Calculated properties

r2SCAN meta-GGA run on MgHfCo2 (P4/mmm) finished: hafnium 5d density of states at the Fermi energy per eV per hafnium atom = 0.29, cobalt 3d density of states at the Fermi energy per eV per cobalt atom = 0.18